ordered EuAgP0.5As0.5 (P-6m2) by GGA-PBEsol (remark: doubtful: the average over energy may be far from the value at the Fermi level itself, and can even change the other way) -> electronic density of states near the Fermi level (within about 0.4 eV) 2.360 states/eV per atom
KCu4S3 (P4/mmm), Ba-on-K substitution (Ba_{K}), 1 in 4 by GGA-PBEsol -> electronic density of states near the Fermi level (within about 0.4 eV) 0.417 states/eV per atom
Hf2Ti2VN5 (R-3m), neutral antisite Hf on the vanadium sublattice (Hf_{V}), 40-atom cell by GGA-PBEsol -> electronic density of states near the Fermi level (within about 0.4 eV) 0.423 states/eV per atom
Hf2TaSe4Te2 (P3m1) by r²SCAN -> electronic density of states near the Fermi level (within about 0.4 eV) 0.309 states/eV per atom
Zr2Pd3Te10 (P-1), neutral Te monovacancy (V_{Te}) (site 3 of 5), 30-atom cell by rVV10 -> electronic density of states near the Fermi level (within about 0.4 eV) 0.435 states/eV per atom
TiPdGe (P-6m2), neutral antisite Ti on the Pd sublattice (Ti_{Pd}), 36-atom cell by revTPSS -> electronic density of states near the Fermi level (within about 0.4 eV) 0.691 states/eV per atom
La2Ag2Sn3 (P21/m), neutral Sn monovacancy (V_{Sn}) (6-fold site), 28-atom cell by HSE06 -> electronic density of states near the Fermi level (within about 0.4 eV) 0.296 states/eV per atom
FeCo5Al6 (Cmmm) by HSE06 -> electronic density of states near the Fermi level (within about 0.4 eV) 0.143 states/eV per atom
NbRuIr2 (P4/mmm), Ag substituting for Ir, 1 in 16 by HISS -> electronic density of states near the Fermi level (within about 0.4 eV) 0.356 states/eV per atom
Ba3Ir4Ge16 (Fmmm), Ca substituting for Ba (18-fold site), 1 in 6 by HSE06 -> electronic density of states near the Fermi level (within about 0.4 eV) 0.347 states/eV per atom
Sc2NiZn3 (R-3m) by WC -> electronic density of states near the Fermi level (within about 0.4 eV) 0.845 states/eV per atom
CaCu2O3 (Pmmn) by SG4 -> electronic density of states near the Fermi level (within about 0.4 eV) 0.288 states/eV per atom
TiTaSb (I4/mmm) by r²SCAN+SOC -> electronic density of states near the Fermi level (within about 0.4 eV) 0.584 states/eV per atom
Mg6Ga5Al (Immm) by GGA-PBEsol -> electronic density of states near the Fermi level (within about 0.4 eV) 0.354 states/eV per atom
In2Ga2BAs5 (R3m), Si substituting for As (next to 1 Ga and 3 In), 20% Si by GGA-PBEsol -> electronic density of states near the Fermi level (within about 0.4 eV) 0.159 states/eV per atom
Ni5Cu3In4 (P3m1), Pt substituting for Cu (next to 5 In and 9 Ni), 1 in 9 by r²SCAN -> electronic density of states near the Fermi level (within about 0.4 eV) 0.545 states/eV per atom
NbRu3Ge2 (P4/mmm) by HSE06 -> electronic density of states near the Fermi level (within about 0.4 eV) 0.450 states/eV per atom
Sr2Pt4Zn3Ga (P-4m2) by r²SCAN-L -> electronic density of states near the Fermi level (within about 0.4 eV) 0.340 states/eV per atom
TaIr4Al5 (P4/mmm), Ga-on-Al substitution (Ga_{Al}) (site 2 of 3), 1 in 20 by r²SCAN+SOC -> electronic density of states near the Fermi level (within about 0.4 eV) 0.243 states/eV per atom
Pt2Pd3 (I4/mmm) by OFR2 -> electronic density of states near the Fermi level (within about 0.4 eV) 1.657 states/eV per atom
La2Rh3Au (R-3m) by r²SCAN -> electronic density of states near the Fermi level (within about 0.4 eV) 0.623 states/eV per atom
Ta2N (P-31m), Y substituting for Ta, 1 in 18 by LDA -> electronic density of states near the Fermi level (within about 0.4 eV) 0.313 states/eV per atom
MoVS3Te (P-6m2), neutral S monovacancy (v_{S}) (site 3 of 3), 36-atom cell by HSE06+D3(BJ) (remark: doubtful: the run may have ended in a false, metastable or unconverged electronic or spin state) -> electronic density of states near the Fermi level (within about 0.4 eV) 0.139 states/eV per atom, spin polarization ratio near the Fermi energy 5.91 %, net spin magnetic moment per cell 4.263 μ_B, maximum local spin moment 1.213 μ_B
WTi3Mo2C6 (C2/m) by GGA-PBEsol -> electronic density of states near the Fermi level (within about 0.4 eV) 0.330 states/eV per atom, VRH shear modulus G 224.0 GPa, modulus of elasticity (Hill average) 545.1 GPa, Poisson's ratio (Voigt–Reuss–Hill average) 0.217, speed of sound (longitudinal, polycrystalline) 8.689 km s⁻¹, S-wave velocity of the polycrystalline material 5.226 km s⁻¹
tetragonal Nb4N3, Sc-on-Nb substitution (Sc_{Nb}) (4-fold site), 1 in 20 by HSE06 -> electronic density of states near the Fermi level (within about 0.4 eV) 0.335 states/eV per atom
Fe5Ag4Ni (Pmmm) by HISS -> electronic density of states near the Fermi level (within about 0.4 eV) 0.311 states/eV per atom, spin polarization ratio near the Fermi energy -35.17 %, maximum local spin moment 3.368 μ_B
AlB2-type yttrium diboride, Sb-on-Y substitution (Sb_{Y}), 1 in 18 by HSEsol -> electronic density of states near the Fermi level (within about 0.4 eV) 0.216 states/eV per atom
Th2Pd2In (P4/mbm) by HSE12 -> electronic density of states near the Fermi level (within about 0.4 eV) 0.526 states/eV per atom
YRuSi (P4/nmm), neutral Ru interstitial (Ru_{i}), 24-atom cell by HSE06 -> electronic density of states near the Fermi level (within about 0.4 eV) 0.450 states/eV per atom
TaSn2SSe5 (Cm), neutral interstitial F (F_{i}), 27-atom cell by rVV10 -> electronic density of states near the Fermi level (within about 0.4 eV) 0.270 states/eV per atom
HfTe3 (P21/m), W substituting for Hf, 1 in 8 by rVV10 -> electronic density of states near the Fermi level (within about 0.4 eV) 0.332 states/eV per atom
LaIn2Sn (P4/mmm) by r²SCAN+SOC -> electronic density of states near the Fermi level (within about 0.4 eV) 0.481 states/eV per atom